DFT results

bare W(110) slab, surface W atom (bonded to H and 10 W; level with the adsorbate-free surface's top heavy atom) beside intact adsorbed SiMe3(NHSiMe3), coverage 0.88 × 10¹⁴ cm⁻²; r²SCAN on r²SCAN+rVV10 geometries (remark: at best metastable, as a reacted form is lower); Bader charge of W (ground state): 0.01 e; Bader charge of W (with the core hole, counting its charge): -0.57 e
amorphous SiO2 with 4.1 OH per nm², Al atom (bonded to C and 2 Cl, and to O of the surface) of intact adsorbed AlMeCl2, coverage 0.69 per nm²; r²SCAN ΔSCF on r²SCAN+rVV10 geometries (remark: not checked against measurements; one small patch, and a learned potential made the glass; the surface is metastable, as it has a lower form); core-level Al 2p3/2 binding-energy shift (relative to Al bonded to C and 2 Cl in gaseous AlMeCl2): -1.35 eV; initial-state part of the Al 2p3/2 shift (relative to Al bonded to C and 2 Cl in gaseous AlMeCl2): -0.64 eV; final-state (screening) part of the Al 2p3/2 shift (relative to Al bonded to C and 2 Cl in gaseous AlMeCl2): -0.71 eV
the gas-phase dissociative ionization e⁻ + W(CO)2(NH3) → W(CO)2⁺ + NH3 + 2 e⁻; r²SCAN-D4//ωB97X-D3(BJ) (remark: not checked against measurements; a ground state's spin is unsure); thermochemical threshold energy at 0 K: 8.96 eV
elementary step CCN* + * → CN* + C* on Ru(10-15); harmonic transition-state theory on rev-vdW-DF2 (remark: this method missed its lab check on barriers); log10 of the forward rate constant in s⁻¹ (200 °C): 1.6; log10 of the forward rate constant in s⁻¹ (300 °C): 3.6; log10 of the forward rate constant in s⁻¹ (400 °C): 5.0; log10 of the backward rate constant in s⁻¹ (300 °C, per site at unit coverages): -3.5
surface reaction CH₃OH_ads → CH₂OH_ads + H_ads on Mo(110) with 7.1 × 10¹⁴ cm⁻² of preadsorbed F, 1.12 nm² of surface per periodic cell; harmonic transition-state theory on rev-vdW-DF2 (remark: this method missed its lab check on clean surfaces' barriers; the barrier may be too high, as the path starts above the reactants' lowest state; the layer rearranges into a higher form than its reference, and a lower one may exist); log10 of the forward rate constant in s⁻¹ (200 °C): 3.6; log10 of the forward rate constant in s⁻¹ (300 °C): 5.2; log10 of the forward rate constant in s⁻¹ (400 °C): 6.3
CO/porous graphene (one molecule, free-standing sheet, fused two-ring C10 unit removed, 8 rim atoms with one H each), at the top of the permeation barrier; r²SCAN+rVV10; distance of its centre of mass from the sheet's mid-plane: 0.11 Å; lateral distance of its centre of mass from the defect's centre: 0.02 Å; acute angle between the line from the molecule's O to its C and the sheet's normal: 24 degrees; Bader charge of the molecule: -0.02 e; shortest distance from the molecule's C to the sheet's H: 2.40 Å; shortest distance from the molecule's O to the sheet's H: 2.38 Å
hydrogen transfer from adsorbed Ta(NH₂)F to the N-terminated ε-TaN(10-11) surface to form adsorbed Ta(NH)F; rev-vdW-DF2; N-H distance in the transition state (breaking bond): 1.43 Å; magnitude of the transition state's imaginary frequency (rigid slab): 1320 cm-1; net Bader charge on the adsorbate in the transition state: 0.07 e; zero-point correction to the forward barrier: -0.19 eV
non-crystalline InGaZnO₄, Zn atom (bonded to 4 O; 2.82 Å from the defect) at interstitial H (charge -1; as a hydroxyl; nearest metals Zn at 2.5 Å, Ga at 2.7 Å, Zn at 2.7 Å, In at 2.8 Å and Zn at 2.8 Å); DFT (r2SCAN) (remark: not checked against measurements; a learned potential made the glass; metals trap two of the electrons, and in HSE06 such forms are almost never as stable as charge +1; includes a lasting rearrangement of the glass; without the cell's charged background, about 0.2 eV higher per unit of positive charge; with the core hole its sign may differ); initial-state Zn 1s binding-energy shift (relative to its element's mean in the defect-free film): 0.28 eV; initial-state Zn 1s binding-energy shift (relative to the same atom without the defect): 0.25 eV
β-Si3N4(0001) with 6.0 NH2 and 6.0 NH per nm², etch step (*N)2(*NH)SiF + CH2F2(g) → (*N)2SiF2 + *NH(CH2F) (CH2F2 breaking the Si-N back bond (to *NH)), 1.50 nm² cell; transition-state theory on rev-vdW-DF2//r²SCAN+rVV10 (remark: r2SCAN+rVV10 missed its lab check on barriers); log10 of the rate of crossing the barrier in s⁻¹ (from the gas at 1 Torr, per free site, 25 °C): -60.6; log10 of the rate of crossing the barrier in s⁻¹ (from the gas at 1 Torr, per free site, 250 °C): -34.4; log10 of the rate of crossing the barrier in s⁻¹ (from the gas at 1 Torr, per free site, 600 °C): -20.3; log10 of the rate constant of crossing the barrier in s⁻¹ (from the adsorbed state, 25 °C): -53.8; log10 of the rate constant of crossing the barrier in s⁻¹ (from the adsorbed state, 250 °C): -26.4
bare RuAl(110) surface, surface Ru atom (bonded to 6 Al and 4 Ru, and to O of the adsorbate; level with the adsorbate-free surface's top heavy atom; one of 4 alike) beside reacted O3 (split into 3 × O (on Al and Ru)), coverage 1.00 × 10¹⁴ cm⁻²; PBEsol ΔSCF on r²SCAN+rVV10 geometries (remark: its lab check passed, but had no case like this; other products may be lower); core-level Ru 3d5/2 binding-energy shift (relative to the substrate's own line): 0.31 eV
4H-SiC(000-1) with bilayer-height steps and H termination away from the reaction site, reaction H2O(g) → OH* + H* (dissociative adsorption; OH goes to the Si atom and H to the C atom) at an atom of a step's edge and a top atom bonded to it (bare Si and bare C), cell cross-section 2.62 nm² parallel to the surface; HSE06-D3(BJ)//r²SCAN+rVV10 (remark: not checked against measurements); adsorption energy before reaction (negative if bound): -0.98 eV; reaction energy (from the separated reactants to the product): -3.83 eV
non-crystalline Ga₂O₃, O atom (bonded to 3 Ga; 3.17 Å from the defect) at an O vacancy holding one H (charge +1; as H on metal; the missing O was bonded to 3 Ga; nearest metals Ga at 1.7 Å, Ga at 2.0 Å, Ga at 2.0 Å, Ga at 2.9 Å and Ga at 3.1 Å); DFT (r2SCAN) (remark: such values missed their lab check; a learned potential made the glass); quadrupole coupling C_Q of ¹⁷O: 5.18 MHz; field-gradient asymmetry η: 0.38
gaseous GaHCl2⁺, doublet, cation of: dichlorohydridogallium; ωB97X-D3(BJ); Ga-H distance: 1.516 Å; Ga-Cl distance (center to ligand): 2.175 Å; Cl-Ga-Cl angle: 76 degrees; Cl-Ga-H angle: 142 degrees
NO(a) → N(a) + O(a) dissociation step on the Rh(211) facet; optB88-vdW//rev-vdW-DF2 (remark: not checked against measurements); reaction energy (each species adsorbed separately): -1.04 eV
wurtzite GaN (0001) slab model (space group P63mc, 2 cation layers, no substrate), 2×2 cell, adsorbates: OH⁻ (positive face) and H⁺ (negative face), coverage 3 per 35 Å² on each face; r²SCAN+rVV10 (remark: not checked against measurements); surface energy (mean of both faces, relative to the crystal and free H2O at 0 K): 0.29 J/m2; energy relative to the bulk wurtzite (P63mc) phase and free H2O at 0 K: 160.4 meV per cation
aqueous-phase deprotonation reaction [Co(HO₂)(H₂O)₅]²⁺ → [Co(O₂)(H₂O)₅]⁺ + H⁺, ligand, in any protonation state: peroxide; ωB97M-V/SMD//B3LYP-D4 with no outer waters and a literature proton hydration energy (remark: this method missed its lab check; the method's mean absolute error on like measurements is 4.1 log units; a ligand is largely a radical, so the oxidation state is only formal); pKa at 25 °C: -4.5; standard Gibbs energy of reaction at 25 °C: -25.7 kJ/mol
AlN, Si(N), charge +1, spin 1, about Cs symmetry, nucleus: Al with 3 N at 1.84 to 1.87 Å and 1 Si at 2.31 Å, 2.31 Å from the atom with the most spin, mean of 2 alike; hybrid DFT (HSE06) (remark: the isotropic part lacks core polarization); principal ²⁷Al hyperfine value (smallest in size): 25.0 MHz; principal ²⁷Al hyperfine value (middle in size): 25.6 MHz; principal ²⁷Al hyperfine value (largest in size): 51.4 MHz
slab model of the monoclinic Hf₀.₅Zr₀.₅O₂ (100) surface (P21/c, free-standing, 8 cation layers), layered order with Hf and Zr each on every other plane, no surface passivation; r²SCAN+rVV10 (remark: not checked against measurements); mean bond length in cation layer 1 (counted from the surface, mean of both faces): 2.078 Å; mean bond length in cation layer 2 (counted from the surface, mean of both faces): 2.130 Å; mean bond length in cation layer 3 (counted from the surface, mean of both faces): 2.135 Å; mean bond length in cation layer 4 (counted from the surface, mean of both faces): 2.134 Å
bixbyite Y₂O₃, N(O), charge +3, spin 1, about C1 symmetry, nucleus: N with 1 O at 1.26 Å and 3 Y at 2.45 to 2.72 Å, part of the defect and with the most spin; r²SCAN on HSE06 geometries (remark: this charge is never the stable one; in a test radical the isotropic part was over 25% off the all-electron value); isotropic ¹⁴N hyperfine coupling a: 37.3 MHz; axial ¹⁴N hyperfine coupling b (A∥ = a + 2b): -18.1 MHz
gaseous B(SiH3)3, name: tris(silyl)borane; ωB97X-D3(BJ); Hirshfeld charge on the B atom: -0.09 e; Hirshfeld charge on each silyl ligand: 0.03 e
the reaction H2O* + Cl* → HCl* + OH* on Si-terminated NbSi2(10-12); harmonic transition-state theory on optB88-vdW//rev-vdW-DF2 (remark: the same calculation in rev-vdW-DF2 missed its lab check on barriers); log10 of the forward rate constant in s⁻¹ (200 °C, per site at unit coverages): 6.4; log10 of the forward rate constant in s⁻¹ (300 °C, per site at unit coverages): 7.2; log10 of the forward rate constant in s⁻¹ (400 °C, per site at unit coverages): 7.8; log10 of the backward rate constant in s⁻¹ (300 °C, per site at unit coverages): 9.4
clean monoclinic HfO₂(-111) surface, Cl atom (in Cl4Si2; bonded to Si; one of 2 alike) of reacted Si2Cl6 (split into Cl4Si2 (on Hf and O) and 2 × Cl (on Hf)), coverage 0.76 × 10¹⁴ cm⁻²; r²SCAN on r²SCAN+rVV10 geometries (remark: other products may be lower); Bader charge of Cl (ground state): -0.73 e; Bader charge of Cl (with the core hole, counting its charge): 0.03 e; adsorbate's gain of Bader electrons with the core hole (which overstates the charge transfer): 0.17
sodium interstitial in amorphous Ga₂O₃, EF − E_VBM = Eg/2; r²SCAN+rVV10 on r²SCAN geometries (remark: not checked against measurements; a learned potential made the glass); most stable charge state: 1 e
gaseous TiF2Cl, name: chlorodifluorotitanium; r²SCAN-D4//ωB97X-D3(BJ) (remark: not checked against measurements; a ground state's spin is unsure); adiabatic electron affinity: 1.24 eV; anion vertical detachment energy: 1.74 eV
V_O with NH added, near the amorphous HfO₂/amorphous In₃GaZn₂O₈ interface, 0.5 Å into the a-In₃GaZn₂O₈ from interface 1; DFT (r2SCAN) (remark: one site in one model; the glass itself may hold the carrier; the passivant doesn't stay bonded at the defect; includes a wider rearrangement of the stack; the same calculation in HSE06 missed its lab check); transition level above valence band of amorphous In3GaZn2O8 (+4/0): 0.13 eV
clean C54-TiSi₂(001), C atom (bonded to 2 H, C and S) of intact adsorbed EtSH, coverage 0.64 × 10¹⁴ cm⁻²; r²SCAN+rVV10 (remark: the thin slab distorts; the surface is metastable, as it has a lower form); bond length C-H: 1.09 Å; bond length C-C: 1.52 Å; bond length C-S: 1.84 Å; height above the adsorbate-free surface's top heavy atom: 3.3 Å
diamond cubic Si (Fd-3m), Ga on Si's site next to Zn on Si's site, in its lowest form at each charge; DFT (r2SCAN); relaxation volume (charge 0): 6.7 Å³; slope of the formation energy with tensile biaxial strain in the (001) plane (charge 0, minimum over orientations): -80 meV/%; slope of the formation energy with tensile biaxial strain in the (001) plane (charge 0, maximum over orientations): -37 meV/%; slope of the formation energy with tensile strain under uniaxial stress along [110] (charge 0, minimum over orientations): -99 meV/%; slope of the formation energy with tensile strain under uniaxial stress along [110] (charge 0, maximum over orientations): 24 meV/%
amorphous indium gallium zinc oxide with an atomic ratio of In:Ga:Zn = 1:1:2, O atom (bonded to 2 Ga and 1 Zn; 3.73 Å from the defect) at interstitial H (charge +1; as a hydroxyl; nearest metals Zn at 2.6 Å, In at 2.6 Å, In at 2.8 Å, Zn at 2.8 Å and Ga at 3.0 Å); LAK on r²SCAN geometries (remark: such values missed their lab check; a learned potential made the glass); quadrupole coupling C_Q of ¹⁷O: 4.60 MHz
gaseous CuCp, name: (cyclopentadienyl)copper; ωB97M-V//ωB97X-D3(BJ) (remark: not checked against measurements); vertical ionization energy: 7.67 eV; adiabatic ionization energy: 7.52 eV; vertical electron affinity: 0.58 eV
two-atom system of uncharged Rh and Cs in free space, lowest state found, impact parameter b = 0, vs. Ecm; scalar-relativistic CCSD(T) (remark: not checked against measurements; less sure, as one determinant describes the pair poorly); distance of closest approach (at 300 eV): 0.982 Å
solid Hf(BH4)4, molecular crystal, space group P-43m, 1 formula unit per primitive cell, hypothetical packing copied from the Zr analogue; r²SCAN+rVV10//rev-vdW-DF2 (remark: the same calculation in rev-vdW-DF2 missed its lab check on differences between like compounds; melting and decomposition are ignored; the crystal has an imaginary mode); log10 of the vapor pressure in Pa (-25 °C): 2.5; log10 of the vapor pressure in Pa (25 °C): 4.3; log10 of the vapor pressure in Pa (75 °C): 5.5; sublimation temperature at a vapor pressure of 1 Torr: 239 K
hydroxylated α-Al2O3(0001), with 15.3 bridging OH per nm², reaction O-H* + W(NtBu)2(NMe2)2 → O-W(NtBu)2(NMe2)* + HNMe2 (first ligand exchange), 1.37 nm² cell; transition-state theory on rev-vdW-DF2//r²SCAN+rVV10 (remark: r2SCAN+rVV10 missed its lab check on barriers; a lower path may exist); log10 of the rate constant of crossing the barrier in s⁻¹ (from the adsorbed state, 100 °C): 2.5; log10 of the rate constant of crossing the barrier in s⁻¹ (from the adsorbed state, 200 °C): 4.4; log10 of the rate constant of crossing the barrier in s⁻¹ (from the adsorbed state, 300 °C): 5.6; log10 of the rate constant of crossing the barrier in s⁻¹ (from the adsorbed state, 400 °C): 6.4